{"compound": "Y3AlO6", "space_group": "R-3", "system": "at 9 GPa", "method": "optB86b-vdW", "remark": "doubtful: it includes the strain energy of another functional's geometry", "ΔH relative to R3 [meV per atom]": -49.76}